DFT results

Task: estimate the rev-vdW-DF2 result for the band of the O-C stretch of CH3 bonded to O (the 3rd highest in wavenumber of 3 such; one mode per cell) at the reacting site after the step O-H* + Hf(OMe)4 → O-Hf(OMe)3* + MeOH on α-cristobalite SiO2(101) with 4.9 single silanols per nm² (1.6 nm² cell) (remark: not checked against measurements; the product may have lower forms).
Answer: infrared intensity (per cell, field normal to the surface) 6.8 km/mol